Simulation summary

Within HSE06, substitutional O on the Se site in freestanding 1T-HfSe2 monolayer is found to have a lowest-energy charge state for a mid-gap Fermi level of 0.00 e and an only stable defect charge of 0.00 e.